{"formula": "AlGaCo", "sg": "F4̄3m", "xc": "DFT-PBEsol", "DOS near EF (about ±0.2 eV) [states/eV per atom]": 0.647, "average electron speed at the Fermi level [10⁵ m/s]": 5.615, "G_Hill [GPa]": 48.06, "Young's modulus (Voigt–Reuss–Hill average) [GPa]": 128.3, "C11 [GPa]": 193.5, "C12 [GPa]": 97.88}
{"formula": "W3Mo", "sg": "R-3m", "case": "+2% biaxial strain in the (0001) plane", "xc": "SCAN", "DOS near EF (about ±0.2 eV) [states/eV per atom]": 0.456, "average electron speed at the Fermi level [10⁵ m/s]": 8.000}
{"formula": "delta-TiN", "xc": "DFT (LDA)", "DOS near EF (about ±0.2 eV) [states/eV per atom]": 0.390, "average electron speed at the Fermi level [10⁵ m/s]": 7.466}
{"formula": "BiSbTe3", "sg": "C2/m", "xc": "PBE+D3(BJ)", "remark": "doubtful", "DOS near EF (about ±0.2 eV) [states/eV per atom]": 0.040}
{"formula": "Ti₂Mo₂Si₃Ge", "sg": "Pm", "case": "+1% biaxial strain in the (001) plane", "xc": "DFT (LDA)", "DOS near EF (about ±0.2 eV) [states/eV per atom]": 0.535}
{"formula": "AlFeMnAs", "sg": "P2₁", "case": "+2% uniaxial strain along [100]", "xc": "WC", "DOS near EF (about ±0.2 eV) [states/eV per atom]": 0.598, "spin polarisation of the electronic states near the Fermi level [%]": -58.75, "highest spin magnetic moment among all atomic sites [μB]": 2.043}
{"formula": "hexagonal close-packed Ti", "case": "+1.5% biaxial strain in the (0001) plane, other dimensions held", "xc": "DFT-PBE", "DOS near EF (about ±0.2 eV) [states/eV per atom]": 1.122, "average electron speed at the Fermi level [10⁵ m/s]": 2.670, "energy difference ΔE with respect to the unstrained lattice [meV/atom]": 6.069, "average in-plane stress (σxx + σyy)/2 (tensile > 0) [GPa]": 3.628}
{"formula": "ordered CdSe₀.₅Te₀.₅", "sg": "P4/mmm", "case": "on the lattice of Sn2SeTe", "xc": "DFT (LDA)", "DOS near EF (about ±0.2 eV) [states/eV per atom]": 0.492, "average electron speed at the Fermi level [10⁵ m/s]": 4.097}